Compound; Space group; observed; Theory; Theoretical band gap [eV]
zinc selenide; R3m; ZnSe (zincblende, F-43m): band gap = 2.71 eV (300 K); r²SCAN+D3(BJ)-ATM; 1.90